We ran DFT (r2SCAN) on monoclinic NbW2SnSi5 in Cm and found that its mean distance from the Sn site to its 10 nearest neighbours is 2.800 Å.